Calculated properties

SmRh₄Sn₆ [I4̄2m] | DFT (r2SCAN) | density: 9.04 g/cm³ | energy above competing phases: -14 meV/atom | states at Fermi level: 0.42 per eV per atom
CaPd₃P [P4/nmm], (0 0 1) surface | the study of adsorption in the RPA (on RPBE's orbitals and structures) | energy of CO on one atom less that at its best other site, in the RPA: -0.51 eV
Fe₄AlGe [C2/m] | DFT (r2SCAN) | energy of the cheapest swap of two unlike atoms: 0.12 eV
MnFe3Si4 [R3] | DFT (r2SCAN) | net moment: 0.65 μB per atom
Y₆Co₂Hg [Immm], (1 1 0) surface | DFT (r2SCAN) | work function: 3.29 eV
Nb₄AlC₃ MAX phase, (101̄0) surface | DFT (PBEsol) | work function: 3.97 eV
CrTi2O6 [P-1] | a search for hops corrected in HSE06 (with a learned potential, which alone relaxed some or all structures) | migration barrier for interstitial H along the easiest path, by HSE06: 0.844 eV
SrPd₂Pt₃ [P6/mmm], (112̄0) surface | DFT (PBEsol) | surface energy: 1.72 J/m²